ωB97M-V/C-PCM//B3LYP-D4 gives the HF-assisted hydrolysis of the Si–F bond in Si(OH)3-F in aqueous solution (3 extra explicit H2O, [etchant] = 1 M, associative pathway) (remark: this method missed its lab check) an overall free-energy barrier ΔG‡ (25 °C, largest climb from the reactants or any earlier minimum) of 85.2 kJ mol⁻¹ and a log10 of the Eyring rate constant per bond (s⁻¹) at 25 °C and 1 M etchant of -2.1.
r2SCAN + one-dimensional multiphonon theory with HSE06 coupling predicts that nitrogen-site oxygen (ON) in zinc blende BN (total magnetic moment 0 μB for q = +1 and 1 μB for q = 0) (remark: one charge is never the lowest (negative U); the carrier changes its orbital on the way; from an extrapolated curve; near or past the s-wave limit, so it only shows fast capture; such values missed their lab check badly, and real capture can be far faster) has a σ_n(T = 300 K) for direct multiphonon capture of an electron at a defect of charge +1 of 4.3e-14 cm².
DFT-r2SCAN gives an O atom (bonded to 2 Ga and 1 Zn; 2.70 Å from the defect) at interstitial H (charge -1; as a hydroxyl; nearest metals Ga at 2.4 Å, In at 2.6 Å, Ga at 2.7 Å, Ga at 2.9 Å and Zn at 3.1 Å) in a-InGaZnO4 (cooling rate 3 K/ps) (remark: not checked against measurements; a learned potential made the glass; metals trap two of the electrons, and in HSE06 such forms are almost never as stable as charge +1; without the cell's charged background, about 0.2 eV higher per unit of positive charge; with the core hole its sign may differ) an initial-state ΔBE(O 1s) vs. the O mean in the defect-free film of -0.76 eV and an initial-state oxygen 1s core-electron binding energy minus that of the same atom without the defect of -0.37 eV.
r2SCAN with spin–orbit coupling + Boltzmann transport with a constant mean free path predicts that SrPd3O4 (space group Pm-3n, no. 223) (r2SCAN-relaxed structure) (remark: the same calculation in r2SCAN missed its lab check; it has a gap, or nearly one, in some functional, so may be no metal) has a 295 K ordinary Hall coeff. (low field, − for electrons, + for holes) of -6.15 ×10⁻¹⁰ m³/C.